Crystal, System, Theory, Remark, Result
amorphous MoO3 with 4.1 × 10¹⁴ OH/cm² (model of Mo native oxide), "reaction O-H* + MoCl5 → O-MoCl4* + HCl at a full inhibitor layer of bis(dimethylamino)dimethylsilane (bound by SiMe2(NMe2)2 + H* → SiC4H12N* + C2H7N; 2.0 per nm²), 1.46 nm² cell", rev-vdW-DF2//r2SCAN+rVV10, not checked against measurements; one patch of a glass that a learned potential made, reaction energy (from the separated reactants to the adsorbed products) -0.61 eV; reaction energy (from the separated reactants to the separated products) -0.37 eV
Ru(0001) (clean surface), "reaction [C6H6N]* + Al(iBu)3 → iBu* + [C6H6N]Al(iBu)2* (Al(iBu)3 = triisobutylaluminium) at a full inhibitor layer of aniline (bound by aniline → C6H6N* + ½ H2; 1.9 per nm²), 1.57 nm² cell", optB88-vdW//r2SCAN+rVV10, not checked against measurements; a higher saddle may lie on the way; an unconfirmed saddle, transition-state energy (relative to the separated reactants) -1.33 eV; activation barrier (from the adsorbed state) 0.66 eV
wurtzite CoO(0001) with 5.7 bridging OH per nm² (a model of cobalt's native oxide), "tetrakis(dimethylamido)hafnium adsorbed on a full inhibitor layer of (dimethylamino)trimethylsilane (bound by SiMe3(NMe2) + H* → SiC3H9* + C2H7N; 2.8 per nm²), 1.40 nm² cell", HSE06-D3(BJ)//r2SCAN+rVV10, not checked against measurements, molecular adsorption energy (negative if bound) -0.64 eV
Pt(111) (clean surface), "reaction Ru(tmm)(CO)3 → Ru(tmm)(CO)2* + CO* (Ru(tmm)(CO)3 = tricarbonyl(trimethylenemethane)ruthenium) at a full inhibitor layer of pyridine (bound by pyridine → C5H4N* + ½ H2; 4.2 per nm²), 1.67 nm² cell", rev-vdW-DF2//r2SCAN+rVV10, not checked against measurements, reaction energy (from the separated reactants to the adsorbed products) -0.26 eV
"amorphous Si3N4 with 4.3 NH2 and 4.3 NH per nm², carrying the product of RuCpEt(CO)2 → RuC9H10O2* (with new covalent bonds)", "reaction Ru(C5H5)Et(CO)2* + H2 → RuHEt(CO)2* + CpH, 1.16 nm² cell", r2SCAN+rVV10, its edge-sharing tetrahedra may be unusually reactive; one patch of a glass that a learned potential made; the reference surface relaxed to a lower form; the slab has a lower form, length of the new Ru-H bond in the product 1.69 Å
"Si0.5Ge0.5(100), with OH on each dimer's Si and H on its Ge, on alternate sides of the row", "reaction Ge-H* + Ru(tmm)(CO)3 → Ge-Ru(CO)3(tmm·H)* (Ru(tmm)(CO)3 = tricarbonyl(trimethylenemethane)ruthenium), 1.22 nm² cell, gas at 10 Pa", transition-state theory on HSE06-D3(BJ)//r2SCAN+rVV10, r2SCAN+rVV10 missed its lab check on sticking probabilities; one random arrangement of the alloy, Arrhenius activation energy of the reaction from the adsorbed state (250 °C) 1.60 eV; log10 of the rate constant of the reaction from the adsorbed state in s⁻¹ (250 °C) -2.6; log10 of the reverse rate constant in s⁻¹ (250 °C) -5.5; log10 of the reaction probability per collision (250 °C) -14.7
"amorphous WO3, OH coverage 4.1 nm⁻² (native WOx model)", "reaction [C2H5O]* + MoCl5 → Cl* + [C2H5O]MoCl4 at a full inhibitor layer of ethanol (bound by EtOH + OH* → C2H5O* + H2O; 3.4 per nm²), less one molecule per cell,, 1.46 nm² cell, gas at 10 Pa", transition-state theory on rev-vdW-DF2//r2SCAN+rVV10, not checked against measurements; a higher saddle may lie on the way; a lower path may exist; an unconfirmed saddle; one patch of a glass that a learned potential made; with estimated vibrations, "log10 of the net rate per site in s⁻¹, ignoring competing reactions (250 °C) -10.3; log10 of the net rate per site in s⁻¹, ignoring competing reactions (400 °C) -8.1; log10 of the net rate per site in s⁻¹, ignoring competing reactions (550 °C) -6.7"
(2×1)-O/W(110) with 1/2 ML of O at 3-fold sites, "reaction [C4H9S]* + Ru(EtCp)2 → EtCp* + [C4H9S]Ru(EtCp) (Ru(EtCp)2 = bis(ethylcyclopentadienyl)ruthenium) at a full inhibitor layer of butanethiol (bound by BuSH → C4H9S* + ½ H2; 5.3 per nm²), less one molecule per cell,, 1.70 nm² cell", r2SCAN+rVV10, "not checked against measurements; a lower path may exist; from a constrained structure, not a true saddle; the reference layer relaxed to a lower form", transition-state energy (relative to the separated reactants) 3.97 eV; activation barrier (from the adsorbed state) 4.74 eV
"methylated amorphous SiO2 (a model of SiOCH), with 2.8 Si-CH3 and 1.4 OH per nm²", "reaction OH* + Si(OH)(OtBu)3 → C12H27O4Si* + H2O (Si(OH)(OtBu)3 = tris(tert-butoxy)(hydroxy)silane) at a full inhibitor layer of (dimethylamino)trimethylsilane (bound by SiMe3(NMe2) + H* → SiC3H9* + C2H7N; 0.7 per nm²), 1.45 nm² cell", r2SCAN+rVV10, not checked against measurements; one patch of a glass that a learned potential made; the slab may have a lower form, "transition-state energy (relative to the separated reactants) 0.89 eV; activation barrier (from the adsorbed state) 1.83 eV; shift of the transition-state energy by the inhibitor (inhibited less uninhibited surface, each at its best site) 0.50 eV; reaction energy (from the separated reactants to the adsorbed products) 0.47 eV; reaction energy (from the separated reactants to the separated products) 0.31 eV"
H-terminated Si(110) (one H per top-layer Si atom), "reaction RuCp2 → Ru(C5H5)* + C5H5* (opening one of the surface's Si-Si bonds; RuCp2 = bis(cyclopentadienyl)ruthenium), 1.25 nm² cell, gas at 10 Pa", transition-state theory on HSE06-D3(BJ)//r2SCAN+rVV10, "r2SCAN+rVV10 missed its lab check on sticking probabilities; from a constrained structure, not a true saddle; the product isn't quite the equation's; with estimated vibrations", "log10 of the net rate per site in s⁻¹, ignoring competing reactions (150 °C) -33.0; log10 of the net rate per site in s⁻¹, ignoring competing reactions (250 °C) -26.5; log10 of the net rate per site in s⁻¹, ignoring competing reactions (350 °C) -22.1; log10 of the net rate per site in s⁻¹, ignoring competing reactions (450 °C) -18.8"
Cu(110) (clean surface), "reaction Ru(tmm)(CO)3 → Ru(CO)3* + tmm* (Ru(tmm)(CO)3 = tricarbonyl(trimethylenemethane)ruthenium) at a full inhibitor layer of (dimethylamino)trimethylsilane (bound by SiMe3(NMe2) → SiC5H14N* + ½ H2; 1.9 per nm²), less one molecule per cell,, 1.08 nm² cell, gas at 10 Pa", transition-state theory on r2SCAN+rVV10, "not checked against measurements; from a constrained structure, not a true saddle; with estimated vibrations", "Arrhenius activation energy of the reaction from the adsorbed state (250 °C) 0.88 eV; log10 of the prefactor of the reaction from the adsorbed state in s⁻¹ (250 °C) 13.1; log10 of the rate constant of the reaction from the adsorbed state in s⁻¹ (250 °C) 4.6; log10 of the reverse rate constant in s⁻¹ (250 °C) 1.3; log10 of the forward rate per site in s⁻¹, ignoring the reverse reaction (250 °C) 4.0"
"TiN(111), with a full layer of O in the places of the next N, and H on one O in three, carrying the product of O-H* + MoF6 → O-MoF5* + HF", "H2 adsorbed, 0.93 nm² cell", optB88-vdW//r2SCAN+rVV10, not checked against measurements, molecular adsorption energy (negative if bound) -0.13 eV
non-crystalline Al2O3 with 7.2 surface OH groups per square nanometer, "reaction O-H* + InCp → O-In* + CpH (InCp = (cyclopentadienyl)indium) at a full inhibitor layer of (dimethylamino)trimethylsilane (bound by SiMe3(NMe2) + H* → SiC3H9* + C2H7N; 2.7 per nm²), 1.11 nm² cell, gas at 10 Pa", transition-state theory on optB88-vdW//r2SCAN+rVV10, not checked against measurements; one patch of a glass that a learned potential made; the slab has a lower form; with estimated vibrations, "log10 of the net rate per site in s⁻¹, ignoring competing reactions (150 °C) -1.4; log10 of the net rate per site in s⁻¹, ignoring competing reactions (250 °C) -1.1; log10 of the net rate per site in s⁻¹, ignoring competing reactions (350 °C) -0.8"
(2×1)-O/Mo(110) with 1/2 ML of O at 3-fold sites, "reaction MoO2Cl2 → MoO2Cl* + Cl* at a full inhibitor layer of (dimethylamino)trimethylsilane (bound by SiMe3(NMe2) → SiC3H9* + C2H6N*; 1.1 per nm²), 1.82 nm² cell", optB88-vdW//r2SCAN+rVV10, "not checked against measurements; from a constrained structure, not a true saddle; the inhibitors move aside, over an unknown barrier", "transition-state energy (relative to the separated reactants) -2.03 eV; activation barrier (from the adsorbed state) 0.14 eV; shift of the transition-state energy by the inhibitor (inhibited less uninhibited surface, each at its best site) -0.29 eV"
"aminated monoclinic HfO2(001), with 3.8 bridging NH2 and 3.8 bridging OH per nm²", "reaction Mo(CO)6 → MoC6O6* (in which its C bonds to the surface's O), 1.06 nm² cell, gas at 10 Pa", transition-state theory on HSE06-D3(BJ)//r2SCAN+rVV10, "r2SCAN+rVV10 missed its lab check on sticking probabilities; the product can fall back, so it assumes a further step that takes 1 s; the slab has a lower form; with estimated vibrations", "log10 of the net rate per site in s⁻¹, ignoring competing reactions (150 °C) -9.4; log10 of the net rate per site in s⁻¹, ignoring competing reactions (250 °C) -10.4; log10 of the net rate per site in s⁻¹, ignoring competing reactions (350 °C) -11.1; log10 of the net rate per site in s⁻¹, ignoring competing reactions (450 °C) -11.5"
bare Ir(111), "reaction Ru(EtCp)2 → Ru(EtCp)* + EtCp* (Ru(EtCp)2 = bis(ethylcyclopentadienyl)ruthenium) at a full inhibitor layer of (dimethylamino)trimethylsilane (bound by SiMe3(NMe2) → SiC5H14N* + ½ H2; 1.9 per nm²), less one molecule per cell,, 1.59 nm² cell, gas at 10 Pa", transition-state theory on rev-vdW-DF2//r2SCAN+rVV10, "not checked against measurements; from a constrained structure, not a true saddle; the product can fall back, so it assumes a further step that takes 1 s; with estimated vibrations", "log10 of the net rate per site in s⁻¹, ignoring competing reactions (150 °C) 3.0; log10 of the net rate per site in s⁻¹, ignoring competing reactions (250 °C) -0.4; log10 of the net rate per site in s⁻¹, ignoring competing reactions (350 °C) -2.6"
hydroxylated hexagonal La2O3(0001) (10.0 OH/nm²), "reaction O-H* + Ru(tmm)(CO)3 → O-Ru(CO)3(tmm·H)* (Ru(tmm)(CO)3 = tricarbonyl(trimethylenemethane)ruthenium), 1.20 nm² cell", HSE06-D3(BJ)//r2SCAN+rVV10, "r2SCAN+rVV10 missed its lab check on barriers; includes a rearrangement of the surface; the saddle may be that of another motion; the slab has a lower form; the surface has many forms, and lower ones may exist", activation barrier (from the adsorbed state) 1.05 eV
a-Ta2O5 at 4.7 OH nm⁻² with surface-bound O-Mo(PhEt)(PhEt·H)* from the bis(ethylbenzene)molybdenum + O-H* step that moves H onto a PhEt ring, "reaction Mo(PhEt)(PhEt·H)* + H2 → MoH(PhEt)* + PhEt·H2, 1.27 nm² cell, gas at 10 Pa", transition-state theory on rev-vdW-DF2//r2SCAN+rVV10, not checked against measurements; a lower path may exist; a structure isn't fully relaxed; one patch of a glass that a learned potential made; the precursor's own reaction is doubtful; the reference surface isn't in its lowest form; the saddle may be that of another motion; the slab has a lower form; the surface rearranged as it relaxed, log10 of the reverse rate constant in s⁻¹ (250 °C) 11.6; log10 of the reaction probability per collision (250 °C) -7.5
"amorphous Si2N2O surface terminated with 1.7 NH2, 3.4 OH and 3.4 NH groups per nm²", "reaction N-H* + Ru(dmbd)(CO)3 → N-Ru(CO)3(dmbd·H)* (Ru(dmbd)(CO)3 = tricarbonyl(2,3-dimethylbutadiene)ruthenium), 1.18 nm² cell, gas at 10 Pa", transition-state theory on HSE06-D3(BJ)//r2SCAN+rVV10, r2SCAN+rVV10 missed its lab check on sticking probabilities; a lower path may exist; its edge-sharing tetrahedra may be unusually reactive; one patch of a glass that a learned potential made; the slab has a lower form; with estimated vibrations, log10 of the rate constant of the reaction from the adsorbed state in s⁻¹ (250 °C) -5.1
bare c-TaN(100) (distorted), "reaction pyridine → C5H4N* + H* (by C-H scission, with the H going to the surface's N), 1.54 nm² cell, gas at 10 Pa", transition-state theory on optB88-vdW//r2SCAN+rVV10, "r2SCAN+rVV10 missed its lab check on sticking probabilities; a structure isn't fully relaxed; its electronic state is in doubt; the ideal slab's distortion is peculiar to this cell; the product can fall back, so it assumes a further step that takes 1 s; with estimated vibrations", "log10 of the net rate per site in s⁻¹, ignoring competing reactions (150 °C) -10.3; log10 of the net rate per site in s⁻¹, ignoring competing reactions (250 °C) -8.2; log10 of the net rate per site in s⁻¹, ignoring competing reactions (350 °C) -6.7; log10 of the net rate per site in s⁻¹, ignoring competing reactions (450 °C) -5.7"
non-crystalline InGaZnO4 with 6.9 surface OH groups per square nanometer, "MoF6 adsorbed, 1.16 nm² cell", rev-vdW-DF2//r2SCAN+rVV10, "not checked against measurements; a lower, reacted state exists; includes a rearrangement of the surface; one patch of a glass that a learned potential made; the slab has a lower form", molecular adsorption energy (negative if bound) -1.79 eV
bare TiC(100) surface, "reaction RuCp2 → Ru(C5H5)* + C5H5* (RuCp2 = bis(cyclopentadienyl)ruthenium), 1.21 nm² cell", optB88-vdW//r2SCAN+rVV10, not checked against measurements; the path was followed in a higher electronic state, "reaction energy (from the separated reactants to the adsorbed products, with the surface annealed) -0.66 eV"
bare W-terminated WC(0001), "MoO2Cl2 adsorbed, 0.88 nm² cell", r2SCAN+rVV10, "a bond of the adsorbed molecule is much longer than in the gas; a lower, reacted state exists; a structure isn't fully relaxed", shortest distance from the molecule's O to the surface's W 2.00 Å; shortest distance from the molecule's Cl to the surface's W 2.55 Å; elongation of the molecule's most stretched Mo-O bond on adsorption 23 %; net Bader charge of the adsorbed molecule -1.72 e
hydroxylated wurtzite ZnO(0001) (5.6 bridging OH/nm²), "MoOCl4 adsorbed, 1.08 nm² cell", r2SCAN+rVV10, "a lower, reacted state exists; includes a rearrangement of the surface; the polar slab has an unscreened field", change in the cell's dipole moment on adsorption (positive if its positive end points outward) -1.71 e Å; zero-point correction to the adsorption energy 0.08 eV